Computed values

Ni2RuMo3Si3 (space group #156) ((0001) plane strained biaxially by +1%) was studied in GGA-PBE, where its (0001) out-of-plane strain equals -0.843 %.